Simulation summary

formula; space group; case; theory; remark; calculated band gap [eV]; measured
LiIn2SbS2; I-4m2, no. 119; -; HSE12; -; 0.92; -
SiO2; P6322, no. 182; -; HSE06; -; 7.30; SiO2 (quartz, P3121): band gap = 9.0 eV (approximate)
Ag2Pb2S3; C2/m, no. 12; on the lattice of Na2Pb2S3; LDA; -; 0.58; -
SnSiO3; R-3; on the lattice of ZnSiO3; DD-r2SCANH; doubtful: a control may not isolate what it is meant to, or may not be quite as described; 1.52; -